{"compound": "TlI", "system": "two-dimensional (2D) nanosheet, +0.5% in-plane biaxial strain", "method": "r2SCAN", "ionization energy [eV]": 5.53}